Computed values

- Zr$_5$Ni$_2$ (space group C2/c): hybrid DFT (HSE06) density of states within about 0.4 eV of the Fermi level 0.772 states/eV per atom
- SrCrF$_4$ (space group I4/mcm), neutral Sr interstitial (Sr$_{i}$), 24-atom cell: hybrid DFT (HSE06) largest shift of a host atom 2.839 Å
- HfW$_2$TiO$_8$ (space group Cmm2), neutral H interstitial (H$_{i}$), 24-atom cell: LAK density of states within about 0.4 eV of the Fermi level 0.293 states/eV per atom
- Zn2STe (space group R3m), (11-20) surface, 8.1 Å film: HSE06@PBE calculated band gap 2.70 eV [experiment: bulk ZnS0.5Te0.5 (alloy): band gap 2.36 eV]